With r2SCAN, we obtain for Sr2NdBiO6 in P21/c a formation enthalpy of -2.59 eV per atom.
With r2SCAN, we obtain for KSr₂Si₄O₁₀F in P-1 a formation enthalpy of -3.17 eV per atom.